First-principles data

C in Fd-3m, Ba on C's site, charge -2; r²SCAN; barium–carbon distance for the 4 closest carbon neighbors: 2.11 angstrom; force constant k of the Ba–C stretch (4 nearest C atoms): 19.7 eV/Å²